[HSE06] orthorhombic PbZnS2 [Pmn21, No. 31]: theoretical E_g^dir = 1.789 eV
[B1WC] cubic GeSi7 [P-43m, No. 215], uniaxially strained by -1.2% along [111]: theoretical band gap = 0.94 eV